DFT results

According to r2SCAN + T-matrix and Boltzmann transport, a Te dopant on a C site in 4H-SiC (4H polytype, quasi-cubic (k) C site, neutral, 1e20 defects/cm³) (remark: this method missed its lab check) has a lattice thermal conductivity perpendicular to the c axis at 300 K of 141 W m⁻¹ K⁻¹ and a c-axis lattice thermal conductivity κL at 300 K of 127 W m⁻¹ K⁻¹.
According to PBEsol (partly with r2SCAN force constants) + T-matrix and Boltzmann transport, an Al dopant on a B site in cubic BN (neutral) (remark: the same calculation in r2SCAN missed its lab check) has a lattice heat conductivity for 1 × 10¹⁷ defects per cubic centimetre at 300 K of 867 W m⁻¹ K⁻¹, a kL (300 K, defect conc. 1e18 cm⁻³) of 849 W m⁻¹ K⁻¹, a phonon thermal conductivity at 300 K and a defect density of 1 × 10¹⁹ cm⁻³ of 738 W m⁻¹ K⁻¹, a phononic thermal conductivity at 300 K with 1 × 10²⁰ defects per cubic centimeter of 458 W m⁻¹ K⁻¹ and a kL (300 K, defect conc. 1e21 cm⁻³) of 199 W m⁻¹ K⁻¹.
At the HSE06 (partly with r2SCAN force constants) + T-matrix and Boltzmann transport level, As on N's site in wurtzite GaN [P63mc] (charge +1, 1 unpaired electron, no free-carrier scattering, 1e20 defects/cm³, averaged over directions) (remark: the same calculation in r2SCAN missed its lab check on dopants that give free carriers; the defect's scattering is probably a little low; leaves out scattering by the defect's spin or reorientation; rough, as its electronic state depends on the k-points) shows a lattice thermal conductivity at 300 K with defect scattering from force-constant changes only of 85.6 W m⁻¹ K⁻¹.
According to PBEsol (partly with r2SCAN force constants) + T-matrix and Boltzmann transport, a Fe interstitial in B3 AlAs (neutral, 2 unpaired electrons) (remark: the same calculation in r2SCAN missed its lab check; leaves out scattering by the defect's spin or reorientation) has a lattice heat conductivity for 1 × 10¹⁷ defects per cubic centimetre at 300 K of 70.5 W m⁻¹ K⁻¹, a kL (300 K, defect conc. 1e18 cm⁻³) of 69.7 W m⁻¹ K⁻¹, a phonon thermal conductivity at 300 K and a defect density of 1 × 10¹⁹ cm⁻³ of 63.3 W m⁻¹ K⁻¹, a phononic thermal conductivity at 300 K with 1 × 10²⁰ defects per cubic centimeter of 38.5 W m⁻¹ K⁻¹ and a kL (300 K, defect conc. 1e21 cm⁻³) of 14.8 W m⁻¹ K⁻¹.
According to HSE06 (partly with r2SCAN force constants) + T-matrix and Boltzmann transport, a Fe dopant on a Ga site in ZnInGaO4 [R3m] (ordered model, charge +1, 4 unpaired electrons, no free-carrier scattering, 1e20 defects/cm³, averaged over directions) (remark: the same calculation in r2SCAN missed its lab check on dopants that give free carriers; the defect's scattering is probably a little low; leaves out scattering by the defect's spin or reorientation; the change in the bonds probably reaches beyond the atoms calculated; the real, disordered material conducts heat much less well) has a κL (300 K, boundary MFP 20 nm) of 5.65 W m⁻¹ K⁻¹, a κL (300 K, boundary MFP 100 nm) of 10.2 W m⁻¹ K⁻¹ and a κL (300 K, boundary MFP 1000 nm) of 17.4 W m⁻¹ K⁻¹.
At the PBEsol (partly with r2SCAN force constants) + T-matrix and Boltzmann transport level, a Zr dopant on a Si site in zinc-blende GeSi (ordered model, neutral, Zr relaxed off the site, 1e20 defects/cm³) (remark: the same calculation in r2SCAN missed its lab check; from a small supercell, whose images affect the defect strongly; the real, disordered material conducts heat much less well) shows a κL (300 K, boundary MFP 20 nm) of 5.87 W m⁻¹ K⁻¹, a κL (300 K, boundary MFP 100 nm) of 10.2 W m⁻¹ K⁻¹ and a κL (300 K, boundary MFP 1000 nm) of 16.9 W m⁻¹ K⁻¹.
At the HSE06 (partly with r2SCAN force constants) + T-matrix and Boltzmann transport level, Ti on Si's site in diamond cubic Si [Fd-3m] (neutral, 1e20 defects/cm³) (remark: the same calculation in r2SCAN missed its lab check; from a small supercell, whose images affect the defect strongly) shows a κL (300 K, boundary MFP 20 nm) of 12.7 W m⁻¹ K⁻¹, a κL (300 K, boundary MFP 100 nm) of 23.8 W m⁻¹ K⁻¹ and a κL (300 K, boundary MFP 1000 nm) of 37.8 W m⁻¹ K⁻¹.
According to PBEsol (partly with r2SCAN force constants) + T-matrix and Boltzmann transport, interstitial Co in C [Fd-3m] (charge -1, no free-carrier scattering) (remark: the same calculation in r2SCAN missed its lab check on dopants that give free carriers; from a small supercell, whose images affect the defect strongly) has a lattice heat conductivity for 1 × 10¹⁷ defects per cubic centimetre at 300 K of 2280 W m⁻¹ K⁻¹, a kL (300 K, defect conc. 1e18 cm⁻³) of 2070 W m⁻¹ K⁻¹, a phonon thermal conductivity at 300 K and a defect density of 1 × 10¹⁹ cm⁻³ of 1250 W m⁻¹ K⁻¹ and a phononic thermal conductivity at 300 K with 1 × 10²⁰ defects per cubic centimeter of 377 W m⁻¹ K⁻¹.
According to r2SCAN + T-matrix and Boltzmann transport, vanadium at a substitutional site in diamond-cubic Ge (charge -1, 2 unpaired electrons, no free-carrier scattering) (remark: this method missed its lab check on dopants that give free carriers; leaves out scattering by the defect's spin or reorientation) has a lattice heat conductivity for 1 × 10¹⁷ defects per cubic centimetre at 300 K of 60.3 W m⁻¹ K⁻¹, a kL (300 K, defect conc. 1e18 cm⁻³) of 59.7 W m⁻¹ K⁻¹, a phonon thermal conductivity at 300 K and a defect density of 1 × 10¹⁹ cm⁻³ of 55.3 W m⁻¹ K⁻¹, a phononic thermal conductivity at 300 K with 1 × 10²⁰ defects per cubic centimeter of 38.9 W m⁻¹ K⁻¹ and a kL (300 K, defect conc. 1e21 cm⁻³) of 17.4 W m⁻¹ K⁻¹.
According to r2SCAN + T-matrix and Boltzmann transport, a K dopant on a Mg site in rock-salt MgO (charge -1, no free-carrier scattering, 1e20 defects/cm³) (remark: this method missed its lab check on dopants that give free carriers; the defect's scattering is probably a little low) has a κL (300 K, boundary MFP 20 nm) of 16.4 W m⁻¹ K⁻¹, a κL (300 K, boundary MFP 100 nm) of 25.5 W m⁻¹ K⁻¹ and a κL (300 K, boundary MFP 1000 nm) of 34.3 W m⁻¹ K⁻¹.
According to HSE06 (partly with r2SCAN force constants) + T-matrix and Boltzmann transport, a Ge dopant on a B site in zinc-blende BP (charge +1, no free-carrier scattering, 1e20 defects/cm³) (remark: the same calculation in r2SCAN missed its lab check on dopants that give free carriers; from a small supercell, whose images affect the defect strongly) has a lattice thermal conductivity κL at 300 K in the mass-only approximation for defect scattering of 186 W m⁻¹ K⁻¹ and a lattice thermal conductivity at 300 K with defect scattering from force-constant changes only of 376 W m⁻¹ K⁻¹.
According to r2SCAN + T-matrix and Boltzmann transport, a S dopant on an O site in α-Al2O3 (neutral, 1e20 defects/cm³, averaged over directions) (remark: this method missed its lab check) has a κL (300 K, boundary MFP 20 nm) of 11.4 W m⁻¹ K⁻¹, a κL (300 K, boundary MFP 100 nm) of 18.7 W m⁻¹ K⁻¹ and a κL (300 K, boundary MFP 1000 nm) of 28.0 W m⁻¹ K⁻¹.
According to r2SCAN + T-matrix and Boltzmann transport, a P dopant on a B site in cubic BAs (charge +1, 1 unpaired electron, no free-carrier scattering) (remark: this method missed its lab check on dopants that give free carriers; leaves out scattering by the defect's spin or reorientation; rough, as its electronic state depends on the k-points) has a lattice heat conductivity for 1 × 10¹⁷ defects per cubic centimetre at 300 K of 1420 W m⁻¹ K⁻¹, a kL (300 K, defect conc. 1e18 cm⁻³) of 1180 W m⁻¹ K⁻¹, a phonon thermal conductivity at 300 K and a defect density of 1 × 10¹⁹ cm⁻³ of 508 W m⁻¹ K⁻¹ and a phononic thermal conductivity at 300 K with 1 × 10²⁰ defects per cubic centimeter of 119 W m⁻¹ K⁻¹.
At the r2SCAN + T-matrix and Boltzmann transport level, an O interstitial in zinc-blende AlP (neutral) (remark: this method missed its lab check; may not be converged in the phonon mesh; rough, as an atom is too loosely held to be harmonic; its structure depends on the supercell's size) shows a lattice heat conductivity for 1 × 10¹⁷ defects per cubic centimetre at 300 K of 106 W m⁻¹ K⁻¹, a kL (300 K, defect conc. 1e18 cm⁻³) of 104 W m⁻¹ K⁻¹, a phonon thermal conductivity at 300 K and a defect density of 1 × 10¹⁹ cm⁻³ of 93.7 W m⁻¹ K⁻¹, a phononic thermal conductivity at 300 K with 1 × 10²⁰ defects per cubic centimeter of 59.2 W m⁻¹ K⁻¹ and a kL (300 K, defect conc. 1e21 cm⁻³) of 20.3 W m⁻¹ K⁻¹.
At the PBEsol (partly with r2SCAN force constants) + T-matrix and Boltzmann transport level, an O dopant on a P site in zinc-blende InP (neutral, 1 unpaired electron, 1e20 defects/cm³) (remark: the same calculation in r2SCAN missed its lab check; leaves out scattering by the defect's spin or reorientation) shows a lattice thermal conductivity κL at 300 K in the mass-only approximation for defect scattering of 49.2 W m⁻¹ K⁻¹ and a lattice thermal conductivity at 300 K with defect scattering from force-constant changes only of 35.2 W m⁻¹ K⁻¹.
At the PBEsol (partly with r2SCAN force constants) + T-matrix and Boltzmann transport level, In on Ge's site in rutile GeO2 [P42/mnm] (charge -1, no free-carrier scattering, 1e20 defects/cm³, averaged over directions) (remark: the same calculation in r2SCAN missed its lab check on dopants that give free carriers; the defect's scattering is probably a little low) shows a lattice thermal conductivity at 300 K with defect scattering from force-constant changes only of 38.2 W m⁻¹ K⁻¹.